Simulation summary

1. monoclinic Y2O3 (C2/m, #12), substitutional H impurity at the O site (HO) (site 5 of 5), 1 in 18: SevenNet-0+D3(BJ) (machine-learned potential) substitutional energy 5.13 eV